Calculated properties

TaMoTiO₆ in P-31c was studied in SevenNet-0 (machine-learned potential), where its volume equals 11.7 Å³/atom.